We ran hybrid DFT (HSE06) on Ba2Se5S (C2) (remark: doubtful: it includes the strain energy of another functional's geometry) and found that its ΔE_mix vs. Aea2 BaS3 and Aea2 BaSe3 is 22.51 meV per atom.